First-principles data

B3LYP run on ferberite (FeWO4) (P2/c) finished: heat of formation = -2.2 eV per atom [measured: formation enthalpy -1155 kJ/mol, or -1.9951 eV/atom (298 K)]